Simulation summary

HISS gives Ag_Ru in cubic RuMo3 (Pm-3n, #223) (substitution level 1/8) an average DOS within approximately ±0.4 eV of the Fermi level of 0.754 states/eV per atom.

HISS gives tetragonal Pt3Co7Fe4 (P4mm, #99) an average DOS within approximately ±0.4 eV of the Fermi level of 0.266 states/eV per atom, an electron spin polarization in an energy window around EF of -27.24 % and a largest on-site spin moment of 3.435 μ_B.

DFT (r2SCAN) predicts that Si substituting for Ge in LaIr2GeP (Cmme) (1 in 6) has an average DOS within approximately ±0.4 eV of the Fermi level of 0.486 states/eV per atom.

DFT (r2SCAN) predicts that Ni_Pt (site 1 of 2) in cubic Al16Pt7Ti6 (Fm-3m, #225) (substitution level 1/7) has an average DOS within approximately ±0.4 eV of the Fermi level of 0.319 states/eV per atom.

hybrid DFT (HSE06) predicts that tetragonal Mo2TaTi (P4/mmm, #123) has an average DOS within approximately ±0.4 eV of the Fermi level of 1.059 states/eV per atom.

hybrid DFT (HSE06) gives neutral v_Sc (next to 7 Ag, 1 Cu and 6 Sc) in orthorhombic CuAg5Sc6 (Immm, #71) (cell size N_atoms = 24) an average DOS within approximately ±0.4 eV of the Fermi level of 0.635 states/eV per atom.

DFT-PBEsol gives F_N in hexagonal MoNbN2 (P6_3/mmc, #194) (F doping level: 6.25%) (remark: doubtful: the cells may differ in a second way, such as a distortion that only some of them made, so their differences needn't come from the stated change) an average DOS within approximately ±0.4 eV of the Fermi level of 0.306 states/eV per atom.

OFR2 predicts that trigonal Al2Ir (P31m, #157) has an average DOS within approximately ±0.4 eV of the Fermi level of 0.251 states/eV per atom.

rev-vdW-DF2 predicts that neutral Ca_Sr in orthorhombic AuCaSrSi3 (Fmmm, #69) (cell size N_atoms = 24) has an average DOS within approximately ±0.4 eV of the Fermi level of 0.210 states/eV per atom.

r²SCAN+SOC gives Zn substituting for Ag in SrAg2Al3 (P6/mmm) (1 in 12) (remark: doubtful) an average DOS within approximately ±0.4 eV of the Fermi level of 0.244 states/eV per atom.

DFT (r2SCAN) predicts that a neutral Cu vacancy in Ni3Cu (Cmmm) (32-atom cell) has an average DOS within approximately ±0.4 eV of the Fermi level of 1.066 states/eV per atom, an electron spin polarization in an energy window around EF of -68.45 %, a M_tot per cell of 15.16 μ_B and a largest on-site spin moment of 0.772 μ_B.

hybrid DFT (HSE06) gives Mo substituting for W (site 1 of 3) in VW3N4 (Pmm2) (1 in 12) (remark: doubtful: the cell isn't fully relaxed) an average DOS within approximately ±0.4 eV of the Fermi level of 0.407 states/eV per atom.

r²SCAN+D3(BJ) predicts that neutral v_Se (site 2 of 5) in triclinic Sn2Hf3Se5Te5 (P1, #1) (cell size N_atoms = 30) has an average DOS within approximately ±0.4 eV of the Fermi level of 0.211 states/eV per atom.

r²SCAN+D3(BJ)-ATM gives neutral v_Pd (site 6 of 6) in tetragonal In4CuPd15 (P4/mmm, #123) (cell size N_atoms = 40) an average DOS within approximately ±0.4 eV of the Fermi level of 0.719 states/eV per atom.

hybrid DFT (HSE06) gives Sr substituting for Ba in Ba2NiSbO6 (I4/mmm) (1 in 6) an average DOS within approximately ±0.4 eV of the Fermi level of 0.135 states/eV per atom.

MS-B86bl gives Cr_V (9-fold site) in tetragonal AlV3 (P4/mmm, #123) (substitution level 1/24) an average DOS within approximately ±0.4 eV of the Fermi level of 0.871 states/eV per atom.

DFT-PBEsol predicts that tetragonal Ni3O4 (I4_1/amd, #141) (remark: doubtful) has an average DOS within approximately ±0.4 eV of the Fermi level of 0.577 states/eV per atom and a largest on-site spin moment of 1.048 μ_B.

HISS predicts that monoclinic RhFeS4 (P2_1/c, #14) has an average DOS within approximately ±0.4 eV of the Fermi level of 0.486 states/eV per atom.

r²SCAN+SOC gives neutral v_N (site 1 of 5) in trigonal Nb4Hf2CN5 (P3m1, #156) (cell size N_atoms = 48) an average DOS within approximately ±0.4 eV of the Fermi level of 0.315 states/eV per atom.

optB88-vdW gives neutral v_S (site 1 of 8) in monoclinic W4NbS8Se2 (Cm, #8) (cell size N_atoms = 30) an average DOS within approximately ±0.4 eV of the Fermi level of 0.299 states/eV per atom.

DFT (LDA) predicts that neutral Sn_In (site 6 of 6) in monoclinic SnIn6Ag2 (Cm, #8) (cell size N_atoms = 27) has an average DOS within approximately ±0.4 eV of the Fermi level of 0.413 states/eV per atom.

hybrid DFT (HSE06) predicts that Sb_Mo in hexagonal Al5Mo (P6_322, #182) (substitution level 1/8) has an average DOS within approximately ±0.4 eV of the Fermi level of 0.263 states/eV per atom.

hybrid DFT (HSE06) gives neutral v_Ti (site 1 of 3) in monoclinic Ti3NbO8 (Cm, #8) (cell size N_atoms = 36) an average DOS within approximately ±0.4 eV of the Fermi level of 0.281 states/eV per atom.

DFT-PBEsol gives monoclinic GaAlSr4Te8 (Pm, #6) an average DOS within approximately ±0.4 eV of the Fermi level of 0.081 states/eV per atom and a ΔE_mix vs. P21/m Sr2GaTe4 and P21/m Sr2AlTe4 of 0.273 meV/atom.

DFT-PBEsol gives C_B (9-fold site) in monoclinic Pd5Ba2B4 (C2/m, #12) (substitution level 1/12) an average DOS within approximately ±0.4 eV of the Fermi level of 0.275 states/eV per atom.

HSEsol gives Bi_Mg in AlB2-type MgB2 (P6/mmm, #191) (Bi doping level: 12.5%) an average DOS within approximately ±0.4 eV of the Fermi level of 0.171 states/eV per atom.

DFT-PBEsol gives neutral v_Si in hexagonal InNb4SiC2 (P-6m2, #187) (cell size N_atoms = 32) an average DOS within approximately ±0.4 eV of the Fermi level of 0.460 states/eV per atom.

DFT (LDA) predicts that a neutral B interstitial in Ba2PtInO6 (Fm-3m) (30-atom cell) has an average DOS within approximately ±0.4 eV of the Fermi level of 0.154 states/eV per atom.

DFT-PBEsol predicts that Ge_Pt (next to 3 Pt and 3 Te) in monoclinic Pt2Te3 (C2/m, #12) (substitution level 1/12) has an average DOS within approximately ±0.4 eV of the Fermi level of 0.397 states/eV per atom.

hybrid DFT (HSE06) predicts that tetragonal In7CuLa2 (P4mm, #99) has an average DOS within approximately ±0.4 eV of the Fermi level of 0.313 states/eV per atom.

WC gives tetragonal Nb5Se4 (I4/m, #87) an average DOS within approximately ±0.4 eV of the Fermi level of 0.550 states/eV per atom.

BEEF-vdW predicts that CrPd12Sn3 (P4/mmm) has an average DOS within approximately ±0.4 eV of the Fermi level of 0.662 states/eV per atom, an electron spin polarization in an energy window around EF of 32.57 % and a largest on-site spin moment of 3.209 μ_B.